compound, space group, system, functional, remark, result
Al vacancy near the interface of pseudomorphic Al0.25Ga0.75N on GaN(0001), -, "1.6 Å deep on the Al0.25Ga0.75N side of interface 1 with Ga-polar (0001) GaN, 4 N neighbours", HISS, one site in one model; a metastable level in HSE06; a broken-symmetry spin state; the same calculation in HSE06 missed its lab check, "E(+1/0) − E_V, with E_V of GaN 1.47 eV"
amorphous In-Ga-Zn oxide (In:Ga:Zn = 1:1:4), -, "Zn atom (bonded to 3 O and 1 H; to 4 O without the defect; 1.71 Å from the defect) at interstitial H (charge -1; as H on metal; nearest metals Zn at 1.6 Å, Zn at 1.7 Å, In at 2.9 Å, In at 2.9 Å and Zn at 3.0 Å)", LAK on r²SCAN geometries, such values missed their lab check; a learned potential made the glass; usually not the lowest form at this charge, ⁶⁷Zn quadrupole coupling constant (C_Q) -19.9 MHz
BiSbTe3, "P2/m, monoclinic", "substitutional Ti on the Bi site, ordered structure, atoms exchanged with the bulk elements", HSE, an unsure finite-size correction; a hybrid suits this metal reservoir poorly; not checked against measurements, midgap formation energy -1.52 eV; thermodynamically stable charge state at E_F = E_VBM + E_g/2 0.00 e; formation energy at the VBM for charge state +1 -1.59 eV; formation energy at the VBM for charge state 0 -1.52 eV; formation energy at the VBM for charge state -1 -0.90 eV
pre-reaction complex of the gas-phase silylation YCl3 + SiH2Cl2 → Y(SiHCl2)Cl2 + HCl, -, multiplicity: singlet, ωB97X-D3(BJ), -, S − S(separated reactants) at 298 K and 1 bar -159.0 J/(mol K); length of the additional Y-Cl bond between the two reactants 2.90 angstrom; Y-Cl Mayer bond order (extra bond between the reactants) 0.24; Σq_Hirshfeld (atoms of reactant 1) -0.38 e
"initially bare α-Al2O3(1-102), after replacing 8.2 O per nm² by S", -, "reaction O(surface) + H2S(g) → S(surface) + H2O(g), 1.22 nm² surface cell", RPA@PBEsol//r²SCAN+rVV10, "not checked against measurements; a rebuilt layer, which a real surface needn't reach", mean differential reaction energy over the range from zero to this coverage 0.80 eV
polar orthorhombic (Pca21) HfO2 with La on 6.25% of the cation sites and compensating vacancies on 1.56% of the O sites, -, "(111) film at 0% biaxial strain, one quasi-random Hf30La2O63 cell, uniform polarization reversal with the polar and spacer layers swapping roles", r²SCAN+rVV10, another path to the same state is lower, volume per cation at the transition state 34.49 Å3; theoretical bandgap (at the transition state) 4.13 eV
amorphous SiO2/monolayer MoS2 stack, -, Mo atom (bonded to 5 S at 2.35 to 2.39 Å; 2.4 Å from the defect's centre; 3.0 Å into the monolayer MoS2 from the other interface) at an S vacancy (charge -1; spin moment 1 μB; 1.5 Å into the monolayer MoS2 from the interface) in a stack, HSE06 ΔSCF on HSE06+D3(BJ) geometries, atoms' shifts narrowly missed their lab check; one small model of the interface; the mean of any spin-split line; includes a wider rearrangement of the stack; atoms move off their sites, "ΔBE (Mo 3d, same atom, with defect minus without) -0.79 eV"
F on N's site with added H near the interface of Al2O3 on GaN(0001), -, "depth 6.2 Å in the GaN, Ga-polar (0001) face against Al2O3, interface 1", HSE, one site in one model; shallow levels aren't counted, "q(E_F = E_VBM), GaN 3 e; thermodynamically stable charge state at E_F = E_CBM in GaN 1 e"
"amorphous SiOC (9 at.% C, no H, modeled as Si42C10O64)", -, "reaction Si-C + CH3OH → Si-OCH3 + H-C of one molecule with one Si-C bond, one typical bond, r(Si–C) = 1.93 Å, CN(attacked Si) = 2 O + 2 C, CN(leaving C) = 4 Si, θ at C = 109°, 113°, 117° relative to the bond", transition-state theory on r²SCAN+rVV10, "not checked against measurements; the glass is a bond-switching model; other bonds change too; includes the molecule's move from another atom, where it may react more easily; no tunnelling or back reaction", "log10 of the attempt frequency in s⁻¹ at 25 °C, including the zero-point energy factor 14.4; log10(k/s⁻¹) at 400 °C, with the molecule already next to the bond -16.9; log10 of the attempt frequency in s⁻¹ at 400 °C, including the zero-point energy factor 13.2; log10(k/s⁻¹) at 900 °C, with the molecule already next to the bond -4.5; log10 of the attempt frequency in s⁻¹ at 900 °C, including the zero-point energy factor 12.8"
reaction Zr(MeCp)* → Zr(cyclo[C(CH2)CHCHCHCH])* + H* on Al-terminated D023-ZrAl3(110), -, -, r²SCAN+rVV10//rev-vdW-DF2, "the same calculation in rev-vdW-DF2 missed its lab check; the barrier may be too low, as DFT didn't follow the whole path", reaction barrier measured from the adsorbed reactant 1.00 eV
single S atom on free-standing 1L h-BN with a 21.8° 5–7 tilt grain boundary and B–B bonds, -, "relaxed defect with distinct sides, one designated upper", HSE06-D3(BJ) on r²SCAN+rVV10 geometries, "r2SCAN+rVV10 missed the one such barrier measured; bonds of the sheet break open; partly strain, at r2SCAN+rVV10's lattice constant", "energy of the membrane-crossing transition state relative to the separated atom and sheet 1.38 eV; transition-state energy for passing through, relative to an adatom on the pristine sheet 2.16 eV"
slab of GaN with Si3N4-covered polar faces, -, N atom (bonded to 4 Si at 1.86 to 1.95 Å; 3.2 Å from the defect's centre; 3.8 Å into the amorphous Si3N4 from the interface at the Ga face (0001) of GaN) at an N vacancy (charge +1; 5.3 Å into the amorphous Si3N4 from the interface at the N face (000-1) of GaN) in a stack, r²SCAN ΔSCF on HSE06 geometries, atoms' shifts narrowly missed their lab check; one small model of the interface; includes a wider rearrangement of the stack; atoms move off their sites; a bond of the stack has broken, "ΔBE (N 1s, same atom, with defect minus without) 1.67 eV"
a 4-atom Mg cluster on bare β-Si3N4(0001), -, "lowest form found, unreacted with the surface", GGA-PBEsol, "the same calculation in r2SCAN+rVV10 missed its lab check; the surface is metastable, as it has a lower form", formation energy per atom relative to the bulk metal -1.46 eV; E_b = (E_slab + n E_atom − E_cluster/slab)/n 3.18 eV; energy to split into supported clusters of 2 and 2 atoms 0.01 eV
H-covered GaN(000-1), -, "neutral Ca atom on Ga's site, H on three top atoms in four, 1.05 nm² cell", r²SCAN+rVV10, the polar slab has an unscreened field, mean distance from Ca in the second atomic layer to its bonded host neighbours 2.25 angstrom; mean Ca-host bond distance (Ca in the 6th atomic layer) 2.22 angstrom
Te-doped diamond (Fd-3m) with [Te] = 1.4×10²¹ cm⁻³ (0.781 at.% on C sites), -, "ordered neutral dopants, r2SCAN lattice parameters of the pristine host, site symmetry 3m, spin-orbit coupling neglected", r²SCAN, "not checked against measurements; another form is close in energy, and other methods may prefer it; one dopant per cell can't show mixed charge states", number of free carriers per dopant atom in the host bands 0.00
In2O3 with an amorphous structure, -, "In atom (bonded to 5 O; to 6 O without the defect; 2.33 Å from the defect) at an O vacancy (charge 0; the missing O was bonded to 3 In; nearest metals In at 1.9 Å, In at 2.0 Å, In at 2.3 Å, In at 2.5 Å and In at 3.4 Å)", r²SCAN, "such values missed their lab check, which had only other elements; a learned potential made the glass; it may ionize in a larger cell; includes a lasting rearrangement of the glass; the sign means little, as η is near 1", C_Q (e²qQ/h) of ¹¹⁵In 205 MHz; electric field gradient asymmetry parameter 0.96
"layered hexagonal ZnO co-doped with 8.33 cat% Na and 8.33 cat% Ga, held flat", -, "fully relaxed, single Zn40Na4Ga4O48 SQS", HSE06 on r²SCAN+rVV10 geometries, not checked against measurements, E − E_wz 93.8 meV per formula unit
"CoCp(CO)2 adsorbed on a free monolayer of MoS2, with one top S in 16 missing", -, "coverage 0.72 per nm², intact", HSE06-D3//r²SCAN+rVV10, "not checked against measurements; at best metastable, as a reacted form is lower in r2SCAN+rVV10", "energy of adsorption, negative when adsorption is favorable -0.80 eV"
InAs (F-43m) with 6.25% of the In atoms replaced by Hg (1.1×10²¹ cm⁻³), -, "periodically repeated neutral impurity, at the pure host's r2SCAN+rVV10 lattice constants, SOC not included", r²SCAN, not checked against measurements, "ΔE_VBM (doped minus undoped, host cores aligned) 0.161 eV; band-unfolding weight of the VBM state 94 %; Hg-projected weight of the valence-band edge 5.0 %; host-core-aligned shift of the conduction band minimum (CBM) with doping 0.056 eV; band-unfolding weight of the CBM state 100 %; percentage contribution of mercury to the conduction band minimum (CBM) 2.7 %"
Al diffusion along the (21-31) twin boundary in hcp Ru, -, -, GGA-PBEsol, the same calculation in r2SCAN missed its lab check, "migration energy of the Al–vacancy pair on Ru sites along [-12-1-3] 1.93 eV; migration barrier of the pair of substitutional Al and a vacancy on Ru sites (in the plane, perpendicular to [-12-1-3]) 1.93 eV; Al interstitial/interstitialcy migration energy, [-12-1-3] direction 1.60 eV; migration barrier of the Al interstitial or interstitialcy (in the plane, perpendicular to [-12-1-3]) 2.07 eV"
uncovered InP(110), -, "band of the In-Cl stretch of Cl bonded to In (one mode per cell) at the reacting site after the step MoO2Cl2 → MoO2Cl* + Cl*, cell area 1.5 nm²", rev-vdW-DF2, the product may have lower forms, harmonic frequency 309 1/cm
gas-phase ligand exchange Pt(acac)2 + BCl3 → Pt(acac)Cl + BCl2OC(CH3)(CHC(CH3)(O)), -, acac: acetylacetonate, r²SCAN-D4//ωB97X-D3(BJ), not checked against measurements, enthalpy change at 298 K from the separated reactants to the singlet activated complex of step 2 of 2 1.6 kJ mol⁻¹
Co(acac)3 adsorbed on Co/Si-terminated CoSi(100) precovered with 1.9 N(CH3)2 per nm², -, "1.56 nm² cell, acac: acetylacetonate", r²SCAN+rVV10//rev-vdW-DF2, the same calculation in rev-vdW-DF2 missed its lab check on clean surfaces; the slab's lower magnetic state isn't used, E_ad (negative = bound) -1.56 eV; weakening of adsorption relative to the clean surface (positive if weaker) 0.99 eV
"In-Ga-Zn oxide (amorphous, 1:3:6 metal atomic ratio)", -, "O atom (bonded to 3 Zn; 2.77 Å from the defect) at an O vacancy holding one H (charge -1; as H on metal; the missing O was bonded to 4 Zn; nearest metals Zn at 1.6 Å, Zn at 1.8 Å, Zn at 1.8 Å, Zn at 2.3 Å and Zn at 3.1 Å)", r²SCAN, "such values missed their lab check; a learned potential made the glass; metals trap two of the electrons, and in HSE06 such forms are almost never as stable as charge +1", ¹⁷O quadrupole coupling C_Q (eQV_zz/h) 2.78 MHz; electric field gradient asymmetry parameter 0.70
amorphous Ga-Zn oxide (Ga:Zn = 2:1), -, "Zn atom (with a share of the trapped electrons; neighbours O at 1.96 and 2.08 Å; nearest metal Zn at 2.31 Å; 3.88 Å from the defect) at interstitial H (charge -1; as a hydroxyl; nearest metals Ga at 2.5 Å, Zn at 2.5 Å, Zn at 2.5 Å, Zn at 2.6 Å and Ga at 2.7 Å)", LAK ΔSCF on r²SCAN geometries, "not checked against measurements; a learned potential made the glass; metals trap two of the electrons; includes a lasting rearrangement of the glass; without the cell's charged background, about 0.2 eV higher per unit of positive charge", Zn 2p core-level binding energy shift relative to the Zn average in the defect-free film -0.23 eV
the aqueous cleavage of the Si-H bond of SiH(SiH3)F-H (a cluster model of silicon) by OH⁻, -, "3 further explicit waters, etchant at 1 mol/L, associative path", LC-ωPBE-D3(BJ)/SMD//B3LYP-D4, "this method missed its lab check; in ωB97M-V/SMD it lies below a neighboring minimum, so is no barrier from that side", "relative Gibbs energy of the third transition state (hydrogen transfer, 25 °C, separated reactants = 0) 21.8 kJ mol⁻¹"
Ni/Si-terminated NiSi(010) with one Si atom 3.3 Å below the surface replaced by Nb, -, lattice parameters b < a < c, rev-vdW-DF2, -, Nb height above the topmost atoms of the clean surface -2.99 angstrom; Nb offset from the lattice site 0.56 angstrom; Nb–Ni nearest-neighbour distance 2.48 angstrom; Nb–Si nearest-neighbour distance 2.60 angstrom; partial charge on Nb from Bader analysis 1.09 e; maximum host-atom displacement Δr_max 0.90 angstrom
solid Os(C20H28) (C20H28 has SMILES CC(C)(C)C([c-]1cccc1)C([c-]1cccc1)C(C)(C)C), -, "molecular crystal, space group Pbca, 8 formula units per primitive cell, hypothetical packing copied from the Ru analogue", PBE0-D4//rev-vdW-DF2, the same calculation in rev-vdW-DF2 missed its lab check on differences between like compounds, sublimation energy excluding zero-point and thermal contributions 111.5 kJ mol⁻¹; estimated sublimation enthalpy ΔH_sub at 298 K (static ΔE_sub − 2RT) 106.5 kJ mol⁻¹; van der Waals (D4) contribution to the static-lattice sublimation energy 123.4 kJ mol⁻¹
gaseous Cu(nacnac)(OH2), -, "name: aqua(N,N'-dimethyl-2,4-pentanediiminato)copper", PBE0-D3(BJ)//ωB97X-D3(BJ), not checked against measurements; the ion is at best metastable; a dipole-bound anion wouldn't show in this basis, adiabatic electron affinity for forming the anion as weakly bound fragments 0.04 eV
SiMe3Cl adsorbed on graphite(0001), -, "coverage 0.77 per nm², intact", RPBE-D3//r²SCAN+rVV10, not checked against measurements, "energy of adsorption, negative when adsorption is favorable -0.40 eV"
the gas-phase abstraction AlCl3 + GeH3 → AlCl2 + GeH3Cl, -, -, ωB97X-D3(BJ), -, "Δ‡S at 298 K and 1 bar (doublet PES, referenced to separated reactants) -118.6 J/(mol K); ZPE contribution to ΔH‡ relative to the separated reactants on the doublet surface 3.4 kJ mol⁻¹"
interstitial oxygen under the surface of ferromagnetic nickel(100), -, "1.8 O nm⁻², minimum-energy site for 2.15 Å ≤ depth ≤ 4.3 Å", r²SCAN+rVV10 on rescaled rev-vdW-DF2 geometries, the same calculation in rev-vdW-DF2 missed its lab check on pure metals, "absorption energy E_abs (O from gaseous H2O minus H2, negative values exothermic) 2.67 eV; energy relative to adsorbed O 3.30 eV"